Simulation summary

Ga2UO6 in P-31m was studied in HSE06, where its calculated energy gap equals 3.17 eV.
Within r2SCAN+D4, ThTeIF in P2₁/m, No. 11 is found to have a calculated energy gap of 0.99 eV.
Within r2SCAN+rVV10, silica in C2/m, No. 12 is found to have a calculated energy gap of 6.01 eV. Experimentally, SiO2 (quartz, P3121) has a band gap of 9.0 eV (approximate).
ordered Sr₀.₅Ca₀.₅O in R3̄m, No. 166 was studied in evGW0, where its calculated energy gap equals 6.17 eV.
Within HSE06, Sr₃AlO₄F in I4/mcm, No. 140 is found to have a calculated energy gap of 6.04 eV.
thallium hexachlorostannate in Fm3̄m, No. 225 was studied in HSE06, where its calculated energy gap equals 3.47 eV.
Within PBE, ZrOs in Pm-3m is found to have a calculated energy gap of 0.00 eV. Experiment gives it a band gap of 0 eV (a metal, no gap).
reidite-type hafnium silicate was studied in HSE06, where its calculated energy gap equals 6.75 eV. Measurements on HfSiO4 (amorphous) find a band gap of 6.0 eV.
Cs₃SbTe₄ in P1, No. 1 was studied in HSE06, where its calculated energy gap equals 1.78 eV.
Within HSE06, InGeBO₅ in C2/c, No. 15 is found to have a calculated energy gap of 4.55 eV.
Within HSE06, Ac₂O₂Te in I4/mmm, No. 139 is found to have a calculated energy gap of 2.94 eV.
rock-salt TlBr in Fm-3m was studied in HSE06, where its calculated energy gap equals 2.87 eV. When TlBr (Pm-3m) is measured, the band gap is 2.8 eV.
Within r²SCAN, Pt3P2 in R-3m is found to have a calculated energy gap of 0.00 eV.
Within HSE06, CuAlPo2 in I-42d is found to have a calculated energy gap of 0.65 eV.
Within DD-RSH-CAM with spin-orbit coupling, CsAlSe₂ in C2/c, No. 15 is found to have a calculated energy gap of 4.93 eV.
Within HSE06, chalcopyrite MgSnAs₂ is found to have a calculated energy gap of 1.29 eV.